Crystal	Space group	Theory	Density [g/cm³]	Energy above competing phases [meV/atom]	Cohesive energy [eV/atom]
cubic Li12SiH16	I-43m	r2SCAN	0.81	84	2.41